Compound; Case; Functional; Remark; Maximal host-lattice displacement u_max produced jointly by all O atoms in the cell [Å]; Host-lattice strain energy per cell due to all O atoms [eV]
the transition state for diffusion of O into the Si/Ti-terminated TiSi(210) surface; axes b < c < a, the most weakly bound atom of an adsorbed layer of 5.1 O atoms/nm² (5 per cell), with the others left on the surface, between its most stable site on the surface and that up to 2.15 Å deep; rev-vdW-DF2; the saddle leads to a state with a displaced host atom; 0.72; 2.02